| Compound | Symmetry | Case | Method | Remark | Result |
|---|---|---|---|---|---|
| zinc-blende GaP | F-43m | copper-on-gallium substitution (Cu_Ga), charge 0, spin 1, about C3v symmetry, nucleus: P with 1 Cu at 2.31 Å and 3 Ga at 2.34 to 2.37 Å, 2.31 Å from the atom with the most spin, mean of 3 alike | PBEsol on HSE06 geometries | sensitive to the k-mesh; the isotropic part lacks core polarization; in a test radical the isotropic part was over 25% off the all-electron value | ³¹P Fermi contact hyperfine constant 63.7 MHz; ³¹P anisotropic hyperfine coupling constant b (A∥ = a + 2b) 27.2 MHz |
| ordered Hf0.5Zr0.5O2 | Pc | defect pair of an oxygen-site vacancy and a tungsten-on-hafnium substitution (V_O–W_Hf), polar orthorhombic phase, Hf and Zr in alternate (001) planes, charge -1, spin 1/2, on the O site with 1 Hf and 2 Zr at a mean 2.11 Å, about C1 symmetry, nucleus: O with 2 Zr at 2.10 to 2.17 Å, 1 Hf at 2.18 Å and 1 W at 2.28 Å, 2.28 Å from the atom with the most spin | PBEsol on HSE06 geometries | this charge is never the stable one; the ground state is unsure | ¹⁷O A_iso -2.85 MHz; axial component of the ¹⁷O hyperfine tensor, (A∥ − A_iso)/2 -3.17 MHz; oxygen-17 quadrupole coupling constant (QCC) -2.39 MHz; Voronoi spin population of the atom 0.030 electrons |
| HfO2 | Pca2_1 | defect pair of a titanium-on-hafnium substitution and a carbon-on-oxygen substitution (Ti_Hf–C_O), charge -1, spin 1/2, on the O site with 3 Hf at a mean 2.10 Å, about C1 symmetry, nucleus: O with 3 Hf at 2.04 to 2.13 Å, 2.92 Å from the atom with the most spin | r2SCAN on HSE06 geometries | this charge is never the stable one; the electron may be partly the host's own; in a test radical the isotropic part was over 25% off the all-electron value | ¹⁷O A_iso -8.93 MHz; axial component of the ¹⁷O hyperfine tensor, (A∥ − A_iso)/2 -2.63 MHz |
| Cu-for-Al substitution at the Σ5 (210)[001] symmetric tilt grain boundary in RuAl of CsCl type | - | solute coverage of one atom per 1.19 nm² | PBEsol | not checked against measurements | Rice-Wang ΔW_sep per solute, no solute migration to a better surface site after cleavage (< 0 embrittling) 0.40 eV |
| anatase polymorph of TiO2 with 2 Mg and 4 Sb incorporated substitutionally at Ti sites for every 12 formula units | - | minimum-energy configuration among those examined, at zero applied stress | r2SCAN+rVV10 | this method missed its lab check; these methods wrongly put other TiO2 phases below rutile | E − E_rutile 128.6 meV per formula unit |
| underdense amorphous InGaZnO4 of density 5.24 g/cm³ | - | O atom (bonded to 2 In and 1 Zn; 2.77 Å from the defect) at an O vacancy with one H 2.4 Å away (charge -1; as H on metal; the missing O was bonded to 1 Ga and 2 Zn; the metals nearest to the vacant site are Zn at 1.5 Å, Ga at 1.6 Å, Zn at 1.6 Å, Zn at 3.5 Å and Ga at 3.6 Å) | r2SCAN | such values missed their lab check; a learned potential made the glass; metals trap two of the electrons, and in HSE06 such forms are almost never as stable as charge +1 | oxygen-17 quadrupolar coupling C_Q 4.47 MHz; quadrupole asymmetry parameter η 0.58 |
| hydroxylated h-La2O3(0001) (10.0 OH nm⁻²) | - | band of the O-H stretch of OH bonded to Hf and La (one mode per cell) at the reacting site after the step O-HfCl3* + H2O → O-HfCl2(OH)* + HCl (earlier: HfCl4 binds at O-H and loses Cl as HCl), lateral cell size 1.2 nm² | rev-vdW-DF2 | one of several forms of this termination; the product may have lower forms | d_avg of the bonds involved in the stretching mode 0.972 Å |
| MgZn3Se4 | P-43m | As on Zn's site, an ordered alloy | DD-RSH-CAM | - | closest arsenic–selenium distance, charge state 0 2.52 Å; displacement of As from the lattice site in charge state 0 0.66 Å; closest arsenic–selenium distance, charge state -1 2.55 Å; displacement of As from the lattice site in charge state -1 0.84 Å; closest arsenic–zinc distance, charge state -2 2.46 Å; displacement of As from the lattice site in charge state -2 1.29 Å |
| wurtzite GaN | P6_3mc | defect pair of a tin-on-gallium substitution and a magnesium-on-gallium substitution (Sn_Ga–Mg_Ga), global-minimum configuration found for each charge state | DD-r2SCAN | not checked against measurements | V_rel (q = 0) 8.9 Å3; slope of the defect formation energy versus biaxial strain in the (001) plane (tensile positive) for charge state 0 -204 meV/%; ∂E_form/∂ε for [100] uniaxial loading with free lateral relaxation, tensile strain positive, charge 0 -69 meV/% |
| Si(CH3)4 + HI → SiI(CH3)3 + CH4 (gas-phase protonolysis) | - | - | transition-state theory with Eckart tunneling on ωB97M-V//ωB97X-D3(BJ) | this method missed its lab check on rates | log10(k∞/k_coll) at 100 °C -22.3; log10(k∞/k_coll) at 200 °C -18.3; log10(k∞/k_coll) at 300 °C -15.7; log10(k∞/k_coll) at 400 °C -13.9 |
| monoclinic ZrO2 | P21/c | Hf on Zr's site next to N on O's site, charge +2, spin 1/2, on the O site with 3 Zr at a mean 2.09 Å, about C1 symmetry, nucleus: Hf with 6 O at 2.06 to 2.25 Å and 1 N at 2.24 Å, part of the defect, 2.24 Å from the atom with the most spin | DD-PBE0 on HSE06 geometries | the isotropic part lacks core polarization | ¹⁷⁷Hf Fermi contact hyperfine interaction -14.8 MHz; axial part (A∥ − A_iso)/2 of the ¹⁷⁷Hf hyperfine tensor -0.79 MHz |
| 4H-SiC | P63mc | P on Si's site next to a vacancy of Si, on the hexagonal site of Si and the quasi-cubic site of Si, net spin 3 μB at charge 0 and 2 μB at charge -1, in a metastable form at charge -1 | DD-r2SCAN | the spin is unsure; such values missed their lab check | Franck–Condon energy EFC in final charge state 0, from the ground-state geometry of initial charge state -1 0.34 eV; electron–phonon coupling strength (Huang–Rhys factor) in charge state 0, from the geometry of charge state -1 5.0; effective mode energy in charge state 0, one-dimensional 0/-1 configuration coordinate 59 meV; Franck–Condon energy EFC in final charge state -1, from the ground-state geometry of initial charge state 0 0.29 eV; electron–phonon coupling strength (Huang–Rhys factor) in charge state -1, from the geometry of charge state 0 4.2; effective mode energy in charge state -1, one-dimensional 0/-1 configuration coordinate 57 meV |